First-principles data

HSEsol gives a sheet of LaH2I (space group R-3m) (1 layer) a conduction band minimum below the vacuum level of 3.5 eV.
DFT-HSE06 predicts that the (001) RhGeTe surface (space group Pbca, No. 61) (11.5 Å slab) has a conduction band minimum below the vacuum level of 4.7 eV.
DFT-HSE06 predicts that the (110) Mg$_{2}$STe surface (space group I$\bar{4}$2d, No. 122) (10.7 Å slab) has a conduction band minimum below the vacuum level of 2.9 eV.
DFT-PBEsol predicts that the (110) surface of CsNaMgO2 (space group C2/c) (10.0 Å film) has a conduction band minimum below the vacuum level of 0.9 eV.
DFT (LDA) predicts that the (010) surface of Ba2PdPH (space group P21/m) (6.6 Å film) has a conduction band minimum below the vacuum level of 2.1 eV.
DFT-PBEsol predicts that the (100) KGeNO surface (space group Pca2$_{1}$, No. 29) (14.4 Å slab) has a conduction band minimum below the vacuum level of 2.5 eV.
DFT-PBEsol gives the (010) Rb$_{2}$CuTaSe$_{4}$ surface (space group Fddd, No. 70) (10.4 Å slab) a conduction band minimum below the vacuum level of 3.3 eV.
DFT-HSE06 gives the (010) surface of Sr3SeTe2 (space group Immm) (13.0 Å film) a conduction band minimum below the vacuum level of 2.2 eV.
DFT (LDA) gives the (100) Ag$_{2}$SnS$_{2}$Te surface (space group Cmc2$_{1}$, No. 36) (12.3 Å slab) a conduction band minimum below the vacuum level of 4.4 eV.
DFT-HSE06 predicts that the (010) surface of Y2Te3 (space group Fddd) (12.1 Å film) has a conduction band minimum below the vacuum level of 4.0 eV.
DFT-PBEsol gives the (010) Li$_{2}$BrI surface (space group Cm, No. 8) (10.8 Å slab) a conduction band minimum below the vacuum level of 2.1 eV.
DFT-PBEsol predicts that a thin (10$\bar{1}$0)-oriented layer of RbVBr$_{3}$ (thickness of about 13 Å, with substitution of the outermost Rb by K) has a conduction band minimum below the vacuum level of 2.6 eV.
DFT-HSE06 gives the (110) Mg$_{2}$SeTe surface (space group P4/mmm, No. 123) (11.4 Å slab) a conduction band minimum below the vacuum level of 3.8 eV.
DFT (LDA) gives a two-dimensional (2D) nanosheet of arsenious oxide (As$_{2}$O$_{3}$) (space group P2$_{1}$, No. 4) (1L nanosheet) a conduction band minimum below the vacuum level of 2.6 eV.
WC predicts that the (0001) corundum-type diindium trioxide surface (space group R$\bar{3}$c, No. 167) (4.9 Å slab) has a conduction band minimum below the vacuum level of 4.5 eV. Experimentally, In2O3 (Ia-3) has an electron affinity of 4.5 eV.
HSE06+D3 predicts that a two-dimensional (2D) nanosheet of SbAsTe$_{3}$ (space group Pnma, No. 62) (number of layers: 2) has a conduction band minimum below the vacuum level of 4.0 eV.
HISS predicts that a two-dimensional (2D) nanosheet of Nb$_{2}$Sn$_{3}$S$_{7}$Se$_{3}$ (space group Cm, No. 8) (1L nanosheet) (remark: doubtful: this k-mesh is coarse for a metal) has a conduction band minimum below the vacuum level of 5.4 eV.
DFT-HSE06 predicts that the (11$\bar{2}$0) InSiO$_{3}$ surface (space group P$\bar{3}$1m, No. 162) (7.1 Å slab) has a conduction band minimum below the vacuum level of 4.2 eV.
r2SCAN+rVV10 predicts that a two-dimensional (2D) nanosheet of W$_{2}$Mo$_{3}$S$_{10}$ (space group Cm, No. 8) (1L nanosheet) has a conduction band minimum below the vacuum level of 4.3 eV.
HSE03 predicts that the (100) Rb$_{2}$KOCl surface (space group Cmcm, No. 63) (8.2 Å slab) has a conduction band minimum below the vacuum level of 1.2 eV.
DFT-r2SCAN predicts that the (100) surface of LaYO2Te (space group I4mm) (8.0 Å film) has a conduction band minimum below the vacuum level of 1.2 eV.
DFT-r2SCAN gives the (110) MgZrNi$_{2}$Bi$_{2}$ surface (space group I$\bar{4}$2d, No. 122) (10.9 Å slab) a conduction band minimum below the vacuum level of 3.9 eV.
DFT (LDA) predicts that the As$_{\mathrm{S}}$ defect (site 2 of 2) in a sheet of Mo$_{2}$S$_{2}$SeTe (12.5% As-doped) (remark: doubtful) has a conduction band minimum below the vacuum level of 5.1 eV.
HISS predicts that Zn substituting for In in a sheet of InGaTe2 (1 in 9) (remark: doubtful) has a conduction band minimum below the vacuum level of 5.5 eV.
DFT-r2SCAN predicts that the (100) AgCuF$_{3}$ surface (space group Pnma, No. 62) (11.1 Å slab) (remark: doubtful) has a conduction band minimum below the vacuum level of 6.1 eV.
DFT-HSE06 predicts that the (110) Ba$_{2}$PoMnO$_{6}$ surface (space group Fm$\bar{3}$m, No. 225) (11.6 Å slab) (remark: not the ground state) has a conduction band minimum below the vacuum level of 3.7 eV.
r2SCAN+SOC gives the (100) surface of Ga6PAs5 (space group C2) (17.9 Å film) a conduction band minimum below the vacuum level of 4.0 eV.
HSE12s gives the (110) surface of gallium(III) arsenate (GaAsO$_{4}$) (space group C222$_{1}$, No. 20) (5.0 Å slab) a conduction band minimum below the vacuum level of 4.1 eV.
HSE12 gives the (010) TlHfS$_{2}$F surface (space group P2$_{1}$/m, No. 11) (3.6 Å slab) a conduction band minimum below the vacuum level of 3.5 eV.
HISS+SOC predicts that the (010) La$_{2}$OS$_{2}$ surface (space group Cmc2$_{1}$, No. 36) (22.9 Å slab) has a conduction band minimum below the vacuum level of 2.4 eV.
DFT-HSE06 gives a two-dimensional (2D) nanosheet of CdHgTe$_{2}$ a conduction band minimum below the vacuum level of 3.6 eV.
DFT-PBEsol predicts that the (0001) surface of SiGe (space group P-6m2) (19.3 Å film, hydrogen-capped) has a conduction band minimum below the vacuum level of 3.8 eV.